Computed values

Vanadium on the Nb site in B-Nb$_2$O$_5$ (C2/c) was studied in HSE06 (remark: this method missed its lab check on levels), where its emission width at 300 K (hole capture at charge -1) equals 0.74 eV.